DFT results

compound & space group & system & method & remark & result \\
\hline
ordered Ga₀.₂Al₀.₈P₀.₄As₀.₆ & I4̄m2 & - & HSE06 & - & enthalpy of formation -0.62 eV atom⁻¹ \\
Bi3 Se3 Te1 & P2₁/m & Pb-for-Bi substitution (Pb_Bi) (next to 4 Se and 2 Te), site fraction 1/12 & LDA & - & average DOS within approximately ±0.4 eV of the Fermi level 0.294 states/eV per atom \\
ordered Mg₀.₅Cd₀.₅Te & Pmc2₁ & (110) surface plane, 15.8 Å thick layer & HSE12s & - & conduction band minimum below the vacuum level 3.48 eV \\
CaZn2GaSi & I-4m2 & - & PET-OMat-S (machine-learned potential) & without LO-TO splitting & highest phonon wavenumber at q = 0 (without LO–TO splitting) 224 cm⁻¹ \\
N4 Y1 Zr4 & I4/m & - & LDA & - & average DOS within approximately ±0.2 eV of the Fermi level 0.351 states/eV per atom \\
C6 Hf2 Si3 W1 & P3m1 & neutral antisite C on the Si sublattice (C_Si) (site 1 of 3), 36-atom cell, chemical potentials of the pure elements & HSE06 & doubtful: it includes the strain energy of another functional's geometry & formation energy E_f 5.15 eV \\
Sc2GaAlN4 & P2/m & - & DSH & - & calculated largest Eg near the Fermi energy 2.647 eV; calculated occupied-unoccupied gap 2.647 eV \\
In1 Ni3 Sn2 & P6/mmm & neutral In vacancy defect (Vac_In), 36-atom cell, chemical potentials of the pure elements & r²SCAN+SOC & - & formation energy E_f 2.41 eV \\
platinum disulfide & P6₃mc & two-dimensional (2D) nanosheet, 2-layer & PET-OMat-S+D3(BJ) (machine-learned potential) & - & cleavage energy 0.52 J m⁻² \\
Ag2TcI6 & R-3 & Sb substituting for Tc, 1 in 4 & r²SCAN+rVV10 & - & lattice parameter along the a axis 7.267 Å; lattice parameter c 19.30 Å; average distance from the dopant site to its 6 nearest neighbors 3.014 Å; relative change in mean atomic volume 3.347 % \\
B3 Ba4 N6 Na1 & Im3̄m & neutral N interstitial (Nᵢ), 28 atoms per supercell & SCAN0 & doubtful & calculated largest Eg near the Fermi energy 3.179 eV \\
Al8 Ga4 La2 Pd1 Pt1 & I4/mmm & - & rMS-RPBEl & doubtful: the cell isn't fully relaxed & enthalpy of formation -0.69 eV atom⁻¹ \\
ordered Ta₀.₇₅Nb₀.₂₅Rh₃ & Im3̄m & - & MACE-MPA-0 (machine-learned potential) & - & bulk modulus K 280 GPa \\
Ag2 Hg1 S3 Se1 Si1 & Cm & (010) surface plane, 3.9 Å thick layer & PET-MAD-S 1.6 (machine-learned potential) & - & surface formation energy 0.43 J m⁻² \\
ordered BeSn₀.₅Ge₀.₅As₂ & I4̄ & Ga-for-Ge substitution (Ga_Ge), site fraction 1/4 & HSE06 & doubtful: it includes the strain energy of another functional's geometry & substitution energy 0.10 eV \\
Mo3 V3 W2 & Immm & (100) surface plane, 6.1 Å thick layer & HISS & - & work function Φ 4.09 eV \\
Au2 Cu16 Pt3 Zn3 & P1 & middle pair & rev-vdW-DF2 & doubtful: it includes the strain energy of another functional's geometry & pair interaction energy E_int (negative values indicate attraction) -0.080 eV \\
Ti5VRh6 & Immm & - & r²SCAN+D3(BJ) & - & cell volume per atom 14.3 Å³/atom \\
Au1 La1 S2 & C2/m & (010) surface plane, 4.6 Å thick layer & r²SCAN & - & mean nearest-neighbour distance 2.403 Å; slab thickness between the outermost nuclei 2.728 Å; min. internuclear distance 2.290 Å \\
AcAlS3 & C2/m & As substituting for S (next to 2 Al), 1 in 18 & r²SCAN+rVV10 & doubtful & calculated largest Eg near the Fermi energy 0.792 eV \\
Au2 Ti1 & I4/mmm & - & WC & - & average DOS within approximately ±0.4 eV of the Fermi level 0.692 states/eV per atom; degree of spin polarisation around EF 24.81 %; largest local magnetic moment (spin contribution) 0.255 μB \\
ordered GeS₀.₅Se₀.₂₅Te₀.₂₅ & R3m & - & r²SCAN & - & orientationally averaged effective hole mass (harmonic average) 0.488 m_e \\
Al1 Ta1 Y1 & P4/nmm & (100) surface plane, 4.1 Å thick layer & r²SCAN+SOC & doubtful: it includes the strain energy of another functional's geometry & surface formation energy 1.64 J m⁻² \\
Ta5 W3 & Im3̄m & - & HSE06 & - & calculated band gap 0.00 eV \\
ordered Rh₂Al₁.₅Ga₀.₅Ge & Cm & - & PET-OMat-S (machine-learned potential) & - & cell volume per atom 15.8 Å³/atom \\
Co1 Cu1 In1 Nb1 & F4̄3m & (110) surface plane, 10.8 Å thick layer & HISS+SOC & - & calculated band gap 0.00 eV \\
Al2 Co3 Ti1 & Cmmm & neutral Al vacancy defect (Vac_Al) (site 2 of 3), 36-atom cell, chemical potentials of the pure elements & SevenNet-l3i5 (machine-learned potential) & - & formation energy E_f 2.92 eV \\
Al4 Ca1 Mg1 & F4̄3m & Cd-for-Al substitution (Cd_Al), 6.25% Cd doping & PBEsol & - & average DOS within approximately ±0.4 eV of the Fermi level 0.523 states/eV per atom \\
Ti3Bi & I4/mcm & (100) surface, 10.7 Å film & PBEsol & - & average DOS within approximately ±0.2 eV of the Fermi level 1.264 states/eV per atom \\
C5 Nb1 Ta3 Ti1 & Cm & - & r²SCAN & - & average DOS within approximately ±0.4 eV of the Fermi level 0.285 states/eV per atom \\
Be1 Ge1 Sb2 & I4̄2d & - & HSE06 & - & calculated largest Eg near the Fermi energy 0.519 eV; calculated occupied-unoccupied gap 0.519 eV \\
perovskite calcium stannate & - & (100) surface plane, 8.5 Å thick layer & PBEsol & - & conduction band minimum below the vacuum level 4.67 eV \\